Simulation summary

Crystal  Symmetry  Case  measured  Functional  Remark  Computed smallest direct gap [eV]
HfSSe  R3m, #160  -  -  revPBE  -  0.392
hexagonal gallium(III) nitride  -  lattice parameters set to AlN values  unstrained GaN (hexagonal, P63mc): band gap 3.4 eV  GW (G₀W₀@PBE)  -  3.929
HfSn2S5Se  -  sheet, +1.5% biaxial strain in its plane  -  optB88-vdW  -  1.264
Hf2N4Zr  R3m, #160  -  -  r2SCAN  -  1.305
Si6C5Ge  R3  -  -  HSE06@PBE  -  2.505
Ge3O6S  Cmcm, #63  at a pressure of 1 GPa  -  PBE  -  2.744
N2O3Ti3  Cm, #8  biaxially strained by +0.5% in the (010) plane  -  r2SCAN  -  2.077
NaInGeF6  F-43m  -  -  r2SCAN  -  4.415
delafossite CuLaO2  -  -  -  r²SCAN+D3(BJ)  -  2.811
C2SiTi  P3m1, #156  biaxially strained by +1% in the (0001) plane  -  PBE0  -  2.360
LaNaO6Zr2  Cm, #8  -  -  PBE0@PBE  -  6.433
As4P3Br3  -  sheet, -1.2% uniaxial strain along a shortest lattice vector  -  PBEsol  -  0.999
AsILuRb  R3m, #160  -  -  SCAN  -  2.480
CdTe2Zn  I-42d, #122  -  -  HSE06@PBE  -  1.647
AsGa4P2Sb  Pmm2, #25  biaxially strained by -1% in the (100) plane  -  r²SCAN0  -  2.126
GeSnF2I2  -  sheet  -  HSE06  -  2.848
GeN4Si2  P2_1/m, #11  at a pressure of 5 GPa  -  PBEsol  -  3.987
MoTe4W  -  sheet, uniaxially strained in-plane by -1.5%, normal to a shortest lattice vector  -  HSE06@PBE  -  1.710
Mo2S3Se  P3m1, #156  +2.4% [1-100] uniaxial strain  -  GFN1-xTB (tight binding)  doubtful: it relaxed to a cell whose proportions differ from the given one's by over 8%  0.847
CdMg2O4Zn  P4/mmm, #123  biaxially strained by +1.5% in the (001) plane  -  HSE06  -  3.770
BiGa2LaO6  R32, #155  -  -  HSE06@PBE  -  3.548
AlGa3Sb4  P3m1, #156  +2.25% [1-100]/[11-20] shear strain  -  r2SCAN  -  0.348
hafnium diselenide (HfSe2)  -  sheet  -  r2SCAN  -  1.837
zinc-blende ZnS  F-43m  -  band gap 3.6 eV (sphalerite)  PBEsol  -  2.083